* SrCrF₆ (R3̄m, No. 166), (112̄0) facet, 3.6 Å film: r2SCAN computed bandgap energy 0.9 eV
* ZrWMo₂S₈ (P3m1, No. 156): HSE06 density of states within about 0.4 eV of the Fermi energy 0.106 states/eV per atom
* Pd9AuSn2 (P4/mmm), neutral Sn-on-Pd antisite (site 1 of 4), 24-atom cell: LDA density of states within about 0.4 eV of the Fermi energy 0.592 states/eV per atom
* Zn₃Ga₅ (R3̄m, No. 166): MACE-MPA-0 (machine-learned potential) cell volume per atom 18 Å³/atom